{"formula": "rhombohedral ScCr₃As₃", "sg": "No. 160", "xc": "r2SCAN+rVV10", "volume [Å³/atom]": 17.7}